Computed values

At the transition-state theory on rev-vdW-DF2//r2SCAN+rVV10 level, the ligand transfer F* + TiCl4 → Cl* + TiFCl3, which hands Cl to a top Sn atom (originally bonded to 6 F; already with 1 Cl in place of as many F) on SnF4 (001) (1.65 nm² cell) (remark: r2SCAN+rVV10 missed its lab check on barriers; a lower path may exist; the products lie above the transition state; the saddle may be that of another motion) shows a log10 of the rate of crossing the barrier in s⁻¹ (from the gas at 1 Torr, per free site, 150 °C) of -3.1, a log10 of the rate of crossing the barrier in s⁻¹ (from the gas at 1 Torr, per free site, 250 °C) of -2.6, a log10 of the rate of crossing the barrier in s⁻¹ (from the gas at 1 Torr, per free site, 350 °C) of -2.3, a log10 of the rate constant of crossing the barrier in s⁻¹ (from the adsorbed state, 150 °C) of 6.3, a log10 of the rate constant of crossing the barrier in s⁻¹ (from the adsorbed state, 250 °C) of 7.1 and a log10 of the rate constant of crossing the barrier in s⁻¹ (from the adsorbed state, 350 °C) of 7.7.
According to transition-state theory on rev-vdW-DF2//r2SCAN+rVV10, the reaction NH3 → NH2* + H* (dissociative adsorption) on clean cobalt (0001) surface (0.84 nm² cell) (remark: r2SCAN+rVV10 missed its lab check on barriers) has a log10 of the rate of crossing the barrier in s⁻¹ (from the gas at 1 Torr, per free site, 200 °C) of 0.6, a log10 of the rate of crossing the barrier in s⁻¹ (from the gas at 1 Torr, per free site, 300 °C) of 1.0, a log10 of the rate of crossing the barrier in s⁻¹ (from the gas at 1 Torr, per free site, 400 °C) of 1.2, a log10 of the rate constant of crossing the barrier in s⁻¹ (from the adsorbed state, 100 °C) of -0.9, a log10 of the rate constant of crossing the barrier in s⁻¹ (from the adsorbed state, 200 °C) of 1.8 and a log10 of the rate constant of crossing the barrier in s⁻¹ (from the adsorbed state, 300 °C) of 3.7.
According to transition-state theory on rev-vdW-DF2//r2SCAN+rVV10, the etch step Cl2(g) → Cl (on the site's neighbour Si and the site's own Sn) + Cl (on the site's own Sn), with the surface's Si-Sn (the named bond) parted (the first reaction of Cl2 near the Sn-Si back bond of (*Si)2SnCl2; once the site has reacted with 1 Cl2; Sn in place of the reacting Si atom) on Cl-Si(100) surface (2×1, 1 Cl on each dimer atom) (1.18 nm² cell) (remark: r2SCAN+rVV10 missed its lab check on barriers; a higher saddle may lie on the way; another bond may react more easily; includes the strain of a crowded layer) has a log10 of the rate of crossing the barrier in s⁻¹ (from the gas at 1 Torr, per free site, 25 °C) of -8.2, a log10 of the rate of crossing the barrier in s⁻¹ (from the gas at 1 Torr, per free site, 250 °C) of -3.7, a log10 of the rate of crossing the barrier in s⁻¹ (from the gas at 1 Torr, per free site, 600 °C) of -1.1, a log10 of the rate constant of crossing the barrier in s⁻¹ (from the adsorbed state, 25 °C) of -2.2, a log10 of the rate constant of crossing the barrier in s⁻¹ (from the adsorbed state, 250 °C) of 3.8 and a log10 of the rate constant of crossing the barrier in s⁻¹ (from the adsorbed state, 600 °C) of 7.0.
According to transition-state theory on ωB97M-V//r2SCAN+rVV10, the reaction PH3(g) + Cl* → PH2* + HCl(g) (exchange with a surface group; the molecule's H atom bonds to the surface group's Cl atom, and the rest of the molecule stays on the surface) at a surface Ga atom on otherwise clean GaAs(111)A-2×2 (a neighbouring As bears H, 1.66 nm² cell) (remark: not checked against measurements; the products lie above the transition state; the saddle may be that of another motion) has a log10 of the rate of crossing the barrier in s⁻¹ (from the gas at 1 Torr, per free site, 400 °C) of -4.6, a log10 of the rate of crossing the barrier in s⁻¹ (from the gas at 1 Torr, per free site, 550 °C) of -3.1, a log10 of the rate of crossing the barrier in s⁻¹ (from the gas at 1 Torr, per free site, 700 °C) of -2.0, a log10 of the rate constant of crossing the barrier in s⁻¹ (from the adsorbed state, 400 °C) of 1.0, a log10 of the rate constant of crossing the barrier in s⁻¹ (from the adsorbed state, 550 °C) of 3.2 and a log10 of the rate constant of crossing the barrier in s⁻¹ (from the adsorbed state, 700 °C) of 4.8.
At the transition-state theory on r2SCAN+rVV10 level, the reaction O-SiCl3* + OH → O-SiCl2(OH)* + Cl (ligand's substitution by a radical; following O-H* + SiCl4 → O-SiCl3* + HCl; the grafted Si is bonded to one O of the surface) on hydroxylated α-cristobalite SiO2(101) (single silanols, 4.9 OH/nm²) (1.63 nm² cell) (remark: not checked against measurements; a barrierless path may exist; a lower path may exist) shows a log10 of the rate of crossing the barrier in s⁻¹ (from the gas at 1 Torr, per free site, 100 °C) of 3.5, a log10 of the rate of crossing the barrier in s⁻¹ (from the gas at 1 Torr, per free site, 200 °C) of 3.4, a log10 of the rate of crossing the barrier in s⁻¹ (from the gas at 1 Torr, per free site, 300 °C) of 3.3, a log10 of the rate of crossing the barrier in s⁻¹ (from the gas at 1 Torr, per free site, 400 °C) of 3.3 and a log10 of the rate constant of crossing the barrier in s⁻¹ (from the adsorbed state, 100 °C) of 10.2.
According to transition-state theory on HSE06-D3(BJ)//r2SCAN+rVV10, the ligand transfer F* + SiHCl(CH3)2 → Cl* + SiHF(CH3)2, which hands Cl to a top Zr atom (originally bonded to 6 F) on ZrF4 in amorphous form (1.39 nm² cell) (remark: r2SCAN+rVV10 missed its lab check on barriers; one site of one small amorphous model) has a log10 of the rate of crossing the barrier in s⁻¹ (from the gas at 1 Torr, per free site, 150 °C) of -1.4, a log10 of the rate of crossing the barrier in s⁻¹ (from the gas at 1 Torr, per free site, 250 °C) of -1.1, a log10 of the rate of crossing the barrier in s⁻¹ (from the gas at 1 Torr, per free site, 350 °C) of -0.9, a log10 of the rate constant of crossing the barrier in s⁻¹ (from the adsorbed state, 150 °C) of 2.5, a log10 of the rate constant of crossing the barrier in s⁻¹ (from the adsorbed state, 250 °C) of 4.3 and a log10 of the rate constant of crossing the barrier in s⁻¹ (from the adsorbed state, 350 °C) of 5.6.
According to transition-state theory on r2SCAN+rVV10, the reaction H2O(g) → OH* + H* (dissociative adsorption) at the two atoms of one dimer (bare As and bare As) on clean InAs(001)-(2×4)β2 (the dimer is a top one, 2.96 nm² cell) (remark: this method missed its lab check on barriers; a higher saddle may lie on the way) has a log10 of the rate of crossing the barrier in s⁻¹ (from the gas at 1 Torr, per free site, 400 °C) of -10.7, a log10 of the rate of crossing the barrier in s⁻¹ (from the gas at 1 Torr, per free site, 550 °C) of -8.1 and a log10 of the rate of crossing the barrier in s⁻¹ (from the gas at 1 Torr, per free site, 700 °C) of -6.3.
At the transition-state theory on rev-vdW-DF2//r2SCAN+rVV10 level, the reaction GeH4(g) + H* → GeH3* + H2(g) (exchange with a surface group; the molecule's Ge atom gives one of its own H atoms to the leaving group, and takes the surface's) at a surface Ge atom on H-covered Ge(111) (1.25 nm² cell) (remark: not checked against measurements) shows a log10 of the rate of crossing the barrier in s⁻¹ (from the gas at 1 Torr, per free site, 300 °C) of -10.7, a log10 of the rate of crossing the barrier in s⁻¹ (from the gas at 1 Torr, per free site, 400 °C) of -8.3 and a log10 of the rate of crossing the barrier in s⁻¹ (from the gas at 1 Torr, per free site, 500 °C) of -6.5.
At the transition-state theory on HSE06-D3(BJ)//r2SCAN+rVV10 level, the reaction NH2(g) + H* → NH3(g) (abstraction by a radical) at a surface C atom on H-covered diamond(110) (1.07 nm² cell) (remark: r2SCAN+rVV10 missed its lab check on barriers) shows a log10 of the rate of crossing the barrier in s⁻¹ (from the gas at 1 Torr, per free site, 700 °C) of 3.4, a log10 of the rate of crossing the barrier in s⁻¹ (from the gas at 1 Torr, per free site, 900 °C) of 3.5 and a log10 of the rate of crossing the barrier in s⁻¹ (from the gas at 1 Torr, per free site, 1100 °C) of 3.7.
At the transition-state theory on HSE06-D3(BJ)//r2SCAN+rVV10 level, the reaction SiH4(g) + H* → SiH3* + H2(g) (exchange with a surface group; the molecule's Si atom gives one of its own H atoms to the leaving group, and takes the surface's) at a surface Si atom on H-saturated 3C-SiC(001) (2×1) surface (1.52 nm² cell) (remark: not checked against measurements) shows a log10 of the rate of crossing the barrier in s⁻¹ (from the gas at 1 Torr, per free site, 1100 °C) of -2.0, a log10 of the rate of crossing the barrier in s⁻¹ (from the gas at 1 Torr, per free site, 1350 °C) of -0.7 and a log10 of the rate of crossing the barrier in s⁻¹ (from the gas at 1 Torr, per free site, 1600 °C) of 0.3.
At the transition-state theory on rev-vdW-DF2//r2SCAN+rVV10 level, the reaction N-Zr(NMe2)3* + NH3 → N-Zr(NH2)(NMe2)2* + HNMe2 (co-reactant's ligand exchange; following N-H* + Zr(NMe2)4 → N-Zr(NMe2)3* + HNMe2; the grafted Zr is bonded to one NH and one NH2 of the surface) on β-Si3N4(0001) with 6.0 NH2 and 6.0 NH per nm² (1.50 nm² cell) (remark: r2SCAN+rVV10 missed its lab check on barriers) shows a log10 of the rate of crossing the barrier in s⁻¹ (from the gas at 1 Torr, per free site, 100 °C) of -2.2, a log10 of the rate of crossing the barrier in s⁻¹ (from the gas at 1 Torr, per free site, 200 °C) of -1.5, a log10 of the rate of crossing the barrier in s⁻¹ (from the gas at 1 Torr, per free site, 300 °C) of -1.0, a log10 of the rate of crossing the barrier in s⁻¹ (from the gas at 1 Torr, per free site, 400 °C) of -0.6, a log10 of the rate constant of crossing the barrier in s⁻¹ (from the adsorbed state, 100 °C) of 1.0 and a log10 of the rate constant of crossing the barrier in s⁻¹ (from the adsorbed state, 200 °C) of 3.3.
According to transition-state theory on RPBE//r2SCAN+rVV10, the ligand transfer F* + CCl4 → Cl* + CFCl3, which hands Cl to a top Hf atom (originally bonded to 6 F) on HfF4 (100) (1.52 nm² cell) (remark: r2SCAN+rVV10 missed its lab check on barriers) has a log10 of the rate of crossing the barrier in s⁻¹ (from the gas at 1 Torr, per free site, 150 °C) of -14.8, a log10 of the rate of crossing the barrier in s⁻¹ (from the gas at 1 Torr, per free site, 250 °C) of -11.7 and a log10 of the rate of crossing the barrier in s⁻¹ (from the gas at 1 Torr, per free site, 350 °C) of -9.6.
At the transition-state theory on ωB97M-V//r2SCAN+rVV10 level, the ligand transfer F* + SiCl4 → Cl* + SiFCl3, which hands Cl to a top Zr atom (originally bonded to 5 F and 3 O; already with 1 Cl in place of as many F) on fluorinated m-ZrO2(-111), F areal density 18.0 × 10¹⁴ cm⁻² (1.33 nm² cell) (remark: r2SCAN+rVV10 missed its lab check on barriers; a higher saddle may lie on the way; the products lie above the transition state; the starting surface has a lower form; the surface is metastable, as it has a lower form) shows a log10 of the rate of crossing the barrier in s⁻¹ (from the gas at 1 Torr, per free site, 150 °C) of -8.0, a log10 of the rate of crossing the barrier in s⁻¹ (from the gas at 1 Torr, per free site, 250 °C) of -6.4, a log10 of the rate of crossing the barrier in s⁻¹ (from the gas at 1 Torr, per free site, 350 °C) of -5.3, a log10 of the rate constant of crossing the barrier in s⁻¹ (from the adsorbed state, 150 °C) of -2.5, a log10 of the rate constant of crossing the barrier in s⁻¹ (from the adsorbed state, 250 °C) of 0.1 and a log10 of the rate constant of crossing the barrier in s⁻¹ (from the adsorbed state, 350 °C) of 1.8.
According to transition-state theory on HSE06-D3(BJ)//r2SCAN+rVV10, the reaction H2S → SH* + H* (dissociative adsorption) on InP(110) clean surface (1.47 nm² cell) (remark: r2SCAN+rVV10 missed its lab check on barriers) has a log10 of the rate of crossing the barrier in s⁻¹ (from the gas at 1 Torr, per free site, 200 °C) of 2.9, a log10 of the rate of crossing the barrier in s⁻¹ (from the gas at 1 Torr, per free site, 300 °C) of 2.8, a log10 of the rate of crossing the barrier in s⁻¹ (from the gas at 1 Torr, per free site, 400 °C) of 2.8, a log10 of the rate constant of crossing the barrier in s⁻¹ (from the adsorbed state, 100 °C) of 1.4, a log10 of the rate constant of crossing the barrier in s⁻¹ (from the adsorbed state, 200 °C) of 3.8 and a log10 of the rate constant of crossing the barrier in s⁻¹ (from the adsorbed state, 300 °C) of 5.4.
At the transition-state theory on RPBE//r2SCAN+rVV10 level, the etch step SF6(g) → F (on 1 W) + SF5 (on 1 O) (SF6 breaking its S-F bond) on bare m-WO3(001) surface (1.08 nm² cell) (remark: not checked against measurements; a lower path may exist) shows a log10 of the rate of crossing the barrier in s⁻¹ (from the gas at 1 Torr, per free site, 25 °C) of -52.5, a log10 of the rate of crossing the barrier in s⁻¹ (from the gas at 1 Torr, per free site, 250 °C) of -29.0 and a log10 of the rate of crossing the barrier in s⁻¹ (from the gas at 1 Torr, per free site, 600 °C) of -16.4.
According to transition-state theory on rev-vdW-DF2//r2SCAN+rVV10, the reaction O-GaCl2* + H2O → O-GaCl(OH)* + HCl (co-reactant's ligand exchange; following O-H* + GaCl3 → O-GaCl2* + HCl; the grafted Ga is bonded to one O and two OH of the surface) on hydroxylated β-Ga2O3(010), with 5.8 terminal OH and 5.8 bridging OH per nm² (1.37 nm² cell) (remark: r2SCAN+rVV10 missed its lab check on barriers; the barrier may be largely the molecule's release from another site; the saddle may be that of another motion) has a log10 of the rate of crossing the barrier in s⁻¹ (from the gas at 1 Torr, per free site, 100 °C) of -4.5, a log10 of the rate of crossing the barrier in s⁻¹ (from the gas at 1 Torr, per free site, 200 °C) of -3.3, a log10 of the rate of crossing the barrier in s⁻¹ (from the gas at 1 Torr, per free site, 300 °C) of -2.5, a log10 of the rate of crossing the barrier in s⁻¹ (from the gas at 1 Torr, per free site, 400 °C) of -1.9, a log10 of the rate constant of crossing the barrier in s⁻¹ (from the adsorbed state, 100 °C) of -2.5 and a log10 of the rate constant of crossing the barrier in s⁻¹ (from the adsorbed state, 200 °C) of 0.6.
At the transition-state theory on ωB97M-V//r2SCAN+rVV10 level, the reaction O-Sn(tBu)(NMe2)2* + H2O → O-Sn(tBu)(NMe2)(OH)* + HNMe2 (co-reactant's ligand exchange; following O-H* + Sn(tBu)(NMe2)3 → O-Sn(tBu)(NMe2)2* + HNMe2; the grafted Sn is bonded to one O of the surface) on hydroxylated bixbyite In2O3(111) with 3.4×10¹⁴ cm⁻² bridging OH groups (1.78 nm² cell) (remark: r2SCAN+rVV10 missed its lab check on barriers; a higher saddle may lie on the way) shows a log10 of the rate of crossing the barrier in s⁻¹ (from the gas at 1 Torr, per free site, 100 °C) of -4.3, a log10 of the rate of crossing the barrier in s⁻¹ (from the gas at 1 Torr, per free site, 200 °C) of -3.0, a log10 of the rate of crossing the barrier in s⁻¹ (from the gas at 1 Torr, per free site, 300 °C) of -2.0, a log10 of the rate of crossing the barrier in s⁻¹ (from the gas at 1 Torr, per free site, 400 °C) of -1.4, a log10 of the rate constant of crossing the barrier in s⁻¹ (from the adsorbed state, 100 °C) of -3.3 and a log10 of the rate constant of crossing the barrier in s⁻¹ (from the adsorbed state, 200 °C) of 0.0.
According to transition-state theory on r2SCAN+rVV10, the ligand transfer F* + SOCl2 → Cl* + SOFCl, which hands Cl to the added Al atom (originally bonded to 5 F) on α-AlF3(01-12) with one extra AlF3 formula unit (1.92 nm² cell) (remark: this method missed its lab check on barriers; a lower path may exist; the barrier may be largely the molecule's release from another site) has a log10 of the rate of crossing the barrier in s⁻¹ (from the gas at 1 Torr, per free site, 350 °C) of -9.2, a log10 of the rate constant of crossing the barrier in s⁻¹ (from the adsorbed state, 150 °C) of -18.6, a log10 of the rate constant of crossing the barrier in s⁻¹ (from the adsorbed state, 250 °C) of -12.5 and a log10 of the rate constant of crossing the barrier in s⁻¹ (from the adsorbed state, 350 °C) of -8.3.
According to transition-state theory on RPBE//r2SCAN+rVV10, the ligand transfer Cl* + HCOOH → HCOO* + HCl, which hands HCOO to a top La atom (originally bonded to 8 Cl) on LaCl3(10-10) (1.96 nm² cell) (remark: r2SCAN+rVV10 missed its lab check on barriers) has a log10 of the rate of crossing the barrier in s⁻¹ (from the gas at 1 Torr, per free site, 150 °C) of -7.2, a log10 of the rate of crossing the barrier in s⁻¹ (from the gas at 1 Torr, per free site, 250 °C) of -5.6, a log10 of the rate of crossing the barrier in s⁻¹ (from the gas at 1 Torr, per free site, 350 °C) of -4.5, a log10 of the rate constant of crossing the barrier in s⁻¹ (from the adsorbed state, 150 °C) of -0.7, a log10 of the rate constant of crossing the barrier in s⁻¹ (from the adsorbed state, 250 °C) of 1.9 and a log10 of the rate constant of crossing the barrier in s⁻¹ (from the adsorbed state, 350 °C) of 3.6.
At the transition-state theory on HSE06-D3(BJ)//r2SCAN+rVV10 with a ωB97M-V cluster correction level, the etch step (*Ge)2(*SiH)Ge• + SF4(g) → (*Ge)2(*SiH)GeF + SF3(g) (the dangling bond taking F from SF4) on Si0.5Ge0.5(100)-(2×1), with one H on each dimer atom (1.22 nm² cell) (remark: r2SCAN+rVV10 missed its lab check on barriers; one random arrangement of the alloy; semilocal DFT tends to lower or remove radicals' barriers) shows a log10 of the rate of crossing the barrier in s⁻¹ (from the gas at 1 Torr, per free site, 25 °C) of -4.5, a log10 of the rate of crossing the barrier in s⁻¹ (from the gas at 1 Torr, per free site, 250 °C) of -1.8, a log10 of the rate of crossing the barrier in s⁻¹ (from the gas at 1 Torr, per free site, 600 °C) of -0.1, a log10 of the rate constant of crossing the barrier in s⁻¹ (from the adsorbed state, 25 °C) of 4.4 and a log10 of the rate constant of crossing the barrier in s⁻¹ (from the adsorbed state, 250 °C) of 8.1.
According to transition-state theory on RPBE//r2SCAN+rVV10, the ligand transfer F* + AlCl(CH3)2 → CH3* + AlFCl(CH3), which hands CH3 to a top La atom (originally bonded to 9 F; already with 1 CH3 in place of as many F) on LaF3 (0001) (1.33 nm² cell) (remark: r2SCAN+rVV10 missed its lab check on barriers; a higher saddle may lie on the way; a lower path may exist) has a log10 of the rate of crossing the barrier in s⁻¹ (from the gas at 1 Torr, per free site, 350 °C) of -14.8, a log10 of the rate constant of crossing the barrier in s⁻¹ (from the adsorbed state, 150 °C) of -12.8, a log10 of the rate constant of crossing the barrier in s⁻¹ (from the adsorbed state, 250 °C) of -7.9 and a log10 of the rate constant of crossing the barrier in s⁻¹ (from the adsorbed state, 350 °C) of -4.7.
According to transition-state theory on rev-vdW-DF2//r2SCAN+rVV10, the reaction O-H* + GaMe3 → O-GaMe2* + CH4 (first ligand exchange) on hydroxylated monoclinic-phase HfO2(-111) at 2.3 terminal plus 2.3 bridging OH per nm² (1.31 nm² cell) (remark: r2SCAN+rVV10 missed its lab check on barriers; other bonds change too) has a log10 of the rate of crossing the barrier in s⁻¹ (from the gas at 1 Torr, per free site, 200 °C) of 4.3, a log10 of the rate of crossing the barrier in s⁻¹ (from the gas at 1 Torr, per free site, 300 °C) of 3.6, a log10 of the rate of crossing the barrier in s⁻¹ (from the gas at 1 Torr, per free site, 400 °C) of 3.1, a log10 of the rate constant of crossing the barrier in s⁻¹ (from the adsorbed state, 100 °C) of 6.5, a log10 of the rate constant of crossing the barrier in s⁻¹ (from the adsorbed state, 200 °C) of 8.0 and a log10 of the rate constant of crossing the barrier in s⁻¹ (from the adsorbed state, 300 °C) of 9.1.
At the transition-state theory on ωB97M-V//r2SCAN+rVV10 level, the etch step CH2F2(g) → CH2F (on 1 O and 1 Ti) + F (on 1 Ti) (CH2F2 breaking its C-F bond) on bare tetragonal SrTiO3(001), TiO2-ended (1.21 nm² cell) (remark: not checked against measurements) shows a log10 of the rate of crossing the barrier in s⁻¹ (from the gas at 1 Torr, per free site, 25 °C) of -13.3, a log10 of the rate of crossing the barrier in s⁻¹ (from the gas at 1 Torr, per free site, 250 °C) of -7.2, a log10 of the rate of crossing the barrier in s⁻¹ (from the gas at 1 Torr, per free site, 600 °C) of -3.7, a log10 of the rate constant of crossing the barrier in s⁻¹ (from the adsorbed state, 25 °C) of -12.1, a log10 of the rate constant of crossing the barrier in s⁻¹ (from the adsorbed state, 250 °C) of -1.6 and a log10 of the rate constant of crossing the barrier in s⁻¹ (from the adsorbed state, 600 °C) of 4.1.
At the transition-state theory on HSE06-D3(BJ)//r2SCAN+rVV10 level, the reaction C3H8(g) → CH(CH3)2* + H* (dissociative adsorption; CH(CH3)2 goes to the In adatom and H to the In rest atom) at an adatom and the nearest rest atom (bare In and bare In) on InN(0001)-(2×2)-In_ad, clean surface (1.30 nm² cell) (remark: r2SCAN+rVV10 missed its lab check on barriers; the path was followed in a higher electronic state) shows a log10 of the rate of crossing the barrier in s⁻¹ (from the gas at 1 Torr, per free site, 400 °C) of -7.7, a log10 of the rate of crossing the barrier in s⁻¹ (from the gas at 1 Torr, per free site, 550 °C) of -6.0 and a log10 of the rate of crossing the barrier in s⁻¹ (from the gas at 1 Torr, per free site, 700 °C) of -4.7.